Task: estimate the r2SCAN on r2SCAN+rVV10 geometries result for a C atom (in C2H8AlN2; bonded to 2 H, C and Al) of the adsorbed product of the step N-AlEt2* + N2H4 → N-AlEt(NHNH2)* + C2H6 (earlier: AlEt3 monomer binds at N-H and loses Et as C2H6) on AlN(101̄0) slab with each top Al terminated by a single NH₂ and each top N by a single H (areal coverage of 1.08 per square nanometer) (remark: the product may have lower forms).
Answer: Bader effective charge of carbon in the ground state -0.59 e, q_Bader(C) with the core hole (hole charge included) -1.30 e and number of electrons gained by the adsorbate on core-hole formation from Bader analysis, which overestimates the charge transfer 0.15

Task: estimate the PBEsol result for amorphous solid Ti₃₆Al₂₄O₄₀ (prepared by the melt-quenching technique) (remark: its elements have begun to separate, so it may depend on the cell's size; not fully relaxed; a learned potential made the glass).
Answer: density d 3.84 g/cm3

Task: estimate the HISS result for a Si monovacancy near the interface between Si₄O₅N₂ and Si(001) (3.3 Å into the Si from interface 2, Si coordination 4) (remark: one site in one model; one charge is only metastable; includes a wider rearrangement of the stack; the carrier is trapped on other atoms nearby; its rebonding leaves an atom further out short of a bond; not converged with the cell's size; the same calculation in HSE06 missed its lab check).
Answer: trap energy E_T − E_V for the +2/+1 transition, referenced to the Si valence band -0.15 eV

Q: What does r2SCAN give for NiAl in Pm3̄m (under uniaxial strain perpendicular to (110), in-plane lattice parameters fixed)?
A: The ΔV/V_0 at 1.2% tensile strain is 1.2 %, the ΔV/V_0 at 3% tensile strain is 3.0 %, the ΔV/V_0 at 6% tensile strain is 6.0 % and the ΔV/V_0 at 9% tensile strain is 9.0 %.

Q: What does DD-r2SCAN give for the complex formed by lithium incorporated on the gallium sublattice and beryllium incorporated on the gallium sublattice in monoclinic Ga₂O₃ (energetically preferred configuration in each charge state) (remark: not checked against measurements)?
A: The transition level ε(-/2-) measured from the VBM is 2.25 eV, the pressure coefficient of the (-1/-2) transition level relative to the valence band maximum is -17 meV/GPa and the pressure coefficient of E_C − ε(-1/-2) is 62 meV/GPa.

Q: What does HSE06 ΔSCF on HSE06+D3(BJ) geometries give for an O atom (bonded to 3 Hf at 2.15 to 2.31 Å; 0.0 Å from the defect's centre; 2.0 Å into the amorphous HfO2 from the interface) at an O dangling bond (backed by three Hf) (charge -1; 2.0 Å into the amorphous HfO2 from the interface) in a stack of amorphous HfO₂ on single-layer MoS₂ (remark: atoms' shifts narrowly missed their lab check; one small model of the interface)?
A: The E_B(O 1s, with defect) − E_B(O 1s, same atom without defect) is -2.52 eV.

Task: estimate the r2SCAN on r2SCAN+rVV10 geometries result for a Si atom (in C4H13N2Si; bonded to H and 2 N, and to O of the surface) of the adsorbed product of the step O-H* + SiH(NMe2)3 → O-SiH(NMe2)2* + HNMe2 on hydroxylated bixbyite In2O3(111), with 3.4 bridging OH per nm² (coverage 0.56 per nm²) (remark: the product may have lower forms).
Answer: Bader effective charge of silicon in the ground state 3.00 e, q_Bader(Si) with the core hole (hole charge included) 2.81 e and number of electrons gained by the adsorbate on core-hole formation from Bader analysis, which overestimates the charge transfer 0.32

Q: What does a mean-field microkinetic model on r2SCAN+rVV10//rev-vdW-DF2 (worse than guessing on published processes) give for CoSi₂-on-CoSi₂(111) thermal ALD (Si-terminated starting surface, CoH(PF₃)₄ pulse then SiH₂Cl₂ pulse) (doses: 10 Pa for 2 s then 100 Pa for 10 s, with 5 s purges) (remark: this model missed its lab check; growth from the precursor alone may be false; some by-products' volatility is assumed; no growth of CoSi2; that may be false, as this functional puts deposition too far uphill)?
A: The net growth per cycle (GPC) of Co at 100 °C is 0.00 atoms/nm², the net growth per cycle (GPC) of Si at 100 °C is 0.00 atoms/nm², the net growth per cycle (GPC) of Co at 200 °C is 0.00 atoms/nm², the net growth per cycle (GPC) of Si at 200 °C is 0.00 atoms/nm², the net growth per cycle (GPC) of Co at 300 °C is 0.00 atoms/nm² and the net growth per cycle (GPC) of Si at 300 °C is 0.00 atoms/nm².